Crystal, Symmetry, System, Method, Remark, Result
BaVNiAs2, I-4m2, -, DFT-PBEsol, -, density of electronic states g(E) within roughly 0.2 eV on either side of the Fermi level 0.497 states/eV per atom; degree of spin polarisation around E_F 64.14 %; shear modulus (VRH average) 38.46 GPa; modulus of elasticity (Hill average) 98.18 GPa; C11 132.1 GPa; C12 45.23 GPa
Sc3BiTe2, Immm, -, vdW-DF3-opt2, -, density of electronic states g(E) within roughly 0.2 eV on either side of the Fermi level 0.638 states/eV per atom
Ag7 Cu3, "P4/mmm, tetragonal", "(110) surface, 6.0 Å thick layer", r2SCAN+rVV10, doubtful, density of electronic states g(E) within roughly 0.2 eV on either side of the Fermi level 0.246 states/eV per atom
Mg1 Pt2 Y1, "Fm3̄m, cubic", "(110) surface, 9.4 Å thick layer", DFT (LDA), -, density of electronic states g(E) within roughly 0.2 eV on either side of the Fermi level 0.462 states/eV per atom
Mo10 Ta1, "C2/m, monoclinic", "(110) surface, 12.4 Å thick layer", DFT-r2SCAN, -, density of electronic states g(E) within roughly 0.2 eV on either side of the Fermi level 0.698 states/eV per atom
Ba1 Ge2 Ni1 Ru1, "I4̄m2, tetragonal", -, HSE03, -, density of electronic states g(E) within roughly 0.2 eV on either side of the Fermi level 0.255 states/eV per atom
Ta8 V1, "I4/mmm, tetragonal", "(110) surface, 13.8 Å thick layer", DFT-PBEsol, -, density of electronic states g(E) within roughly 0.2 eV on either side of the Fermi level 1.271 states/eV per atom
C2 V3, "Cmcm, orthorhombic", "(010) surface, 13.9 Å thick layer", DFT-PBEsol, -, density of electronic states g(E) within roughly 0.2 eV on either side of the Fermi level 0.577 states/eV per atom
B2 C1 Ho1 Ni2, "I4/mmm, tetragonal", -, DFT-PBEsol, -, density of electronic states g(E) within roughly 0.2 eV on either side of the Fermi level 0.994 states/eV per atom; degree of spin polarisation around E_F -64.38 %; largest on-site spin moment 3.660 μ_B
As1 Sb4 Y5, "I4/mmm, tetragonal", -, DFT-PBEsol, -, density of electronic states g(E) within roughly 0.2 eV on either side of the Fermi level 0.146 states/eV per atom
Mg4 Zn5 Zr1, "P4/mmm, tetragonal", -, DFT-PBEsol, doubtful, density of electronic states g(E) within roughly 0.2 eV on either side of the Fermi level 0.329 states/eV per atom
Si2 Ta1 Ti1, -, "(112̄0) slab, parent-cubic {110} orientation, thickness of about 7 Å, with replacement of the outermost silicon by carbon", vdW-DF-cx, -, density of electronic states g(E) within roughly 0.2 eV on either side of the Fermi level 0.622 states/eV per atom